Formula & Symmetry & Case & experimental value & Theory & Remark & Result \\
\hline
Zr2TiC3 & P-3m1 & - & - & r2SCAN, quasi-harmonic to first order & - & mean linear thermal expansion coefficient at room temperature from r2SCAN 6.3 ppm/K; average linear thermal expansion coefficient from 300 to 1000 K calculated with r2SCAN 7.5 ppm/K; r2SCAN-calculated mean Grüneisen constant at room temperature 1.72; r2SCAN thermal pressure coefficient at room temperature 4.37 MPa/K \\
moganite (SiO$_{2}$) & C2/c & substitutional N impurity at the O site & - & the study of a defect (r2SCAN, against HSE06's band edges) & - & defect formation energy (DFE) with E$_{F}$ at the center of the band gap, under defect-favoring growth conditions 2.40 eV \\
LiPdAl$_{2}$ & Fm$\bar{3}$m & - & - & DFT (r2SCAN) & - & ΔH$_{f}$ -0.65 eV per atom \\
arsenolite (As$_{4}$O$_{6}$) & - & - & band gap = 4.0 eV (senarmontite type) & DFT (r2SCAN) & - & calculated E$_{g}$ 4.56 eV \\
SnTe & Pnma & - & SnTe (Fm-3m): formation enthalpy = -60.7 kJ/mol (298 K) & r2SCAN+rVV10 & - & ΔH$_{f}$ -0.27 eV per atom \\
KSr$_{23}$Zr$_{4}$O$_{32}$ & Cmmm & - & - & r2SCAN0 & the magnetic order is undecided & net magnetic moment μ 0.02 μ_B/atom \\
Hf3CBi & Cmcm & - & - & DFT (r2SCAN) & - & average volume per atom 18.8 Å^3/atom \\
scheelite-type PbWO$_{4}$ & - & - & band gap = 3.9 eV (scheelite) & hybrid DFT (HSE06) & - & calculated smallest direct band-gap energy E$_{g}$,dir 4.54 eV \\
ScPd$_{2}$ & Fddd & (001) surface & - & RPBE & - & E$_{ads}$(N) from RPBE 0.65 eV \\
Cd$_{3}$O$_{2}$(SO$_{4}$) & P$\bar{1}$ & - & - & hybrid DFT (HSE06) & - & calculated E$_{g}$ 3.16 eV \\
BeSiAsP & Cc & carriers: electrons & - & hybrid DFT (HSE06) & - & HSE06 electron effective mass along the lightest direction 0.31 m_0; maximum eigenvalue of the electron effective mass tensor at the HSE06 level 0.41 m_0; assured HSE06 electron DOS effective mass 0.43 m_0; electron complexity factor (HSE06) 4.4; assured n-type complexity factor calculated with the HSE06 hybrid functional 1.6; minimum same-k energy spacing from the lowest conduction band to the next near the conduction band minimum in HSE06 0.00 eV \\
In3Se2S2 & C2/m & - & - & r2SCAN+rVV10 & - & average volume per atom 23.5 Å^3/atom \\
Ni$_{3}$In$_{2}$S$_{2}$ shandite & - & - & - & DFT (r2SCAN) & - & shear elastic modulus 40 GPa; Young's modulus E 105 GPa \\
TaFeB & P$\bar{6}$2m & - & - & DFT (r2SCAN) & - & μ₀M (noncollinearity allowed) 0.00 T; energy of the FM state above the lowest magnetic order (collinear or noncollinear) 124 meV per magnetic atom \\
InAsSe & Pm & - & - & r2SCAN+rVV10 & - & shear elastic modulus 11 GPa; Young's modulus E 29 GPa \\
Zn4Te3S & P-43m & - & - & DFT (r2SCAN) & - & K$_{0}$ 55 GPa \\